Simulation summary

* NbSbO4 (Pna21): DFT (r2SCAN) theoretical direct band gap 3.10 eV; vs expt.: band gap = 3.12 eV (powder)
* Th5Sn3O (P63/mcm): DFT (r2SCAN) shear modulus 42 GPa, Young's modulus 109 GPa